{"compound": "a-InGaZnO4 obtained at a quenching rate of 270 K ps⁻¹", "system": "In atom (neighbours O at 2.09, 2.11, 2.20, 2.20 and 2.27 Å; nearest metal Ga at 2.97 Å; 6.0 Å from the defect) at an O vacancy holding one H (charge 0; as H on metal; the missing O was bonded to 2 In, 1 Ga and 1 Zn; nearest metals In at 2.1 Å, Zn at 2.2 Å, In at 2.3 Å, Ga at 3.2 Å and Ga at 3.4 Å)", "method": "HSE06 on r2SCAN geometries", "remark": "not checked against measurements; a learned potential made the glass; it may ionize in a larger cell; this method's Ga and In couplings were 30 to 70% too small in two measured radicals; the isotropic part lacks core polarization; this form is never the stable one in HSE06", "isotropic ¹¹⁵In hyperfine coupling [MHz]": 151, "principal ¹¹⁵In hyperfine value (smallest in size) [MHz]": 150, "principal ¹¹⁵In hyperfine value (middle in size) [MHz]": 150, "principal ¹¹⁵In hyperfine value (largest in size) [MHz]": 153}